Simulation summary

r2SCAN+rVV10 predicts that a capacitor stack at 0 V (film: wurtzite Ga0.67Sc0.33N (0001), both electrodes: W-terminated WN (0001)) (8 cation planes thick, ordered alloy with zigzag chains of the rarer cation, NiAs-type WN strained to fit the film, single domain, at the interface that the polarization points toward) (remark: not checked against measurements; an interface reacted; the film reconstructed here) has an interfacial N–W contact density (N in the film, W in the electrode) of 31.7 per nm², a min. contact length (film N to electrode W) of 2.03 Å, an avg. contact length, film N to electrode W of 2.05 Å, an interfacial Ga–W contact density (Ga in the film, W in the electrode) of 14.1 per nm², a min. contact length (film Ga to electrode W) of 2.60 Å and an avg. contact length, film Ga to electrode W of 2.86 Å.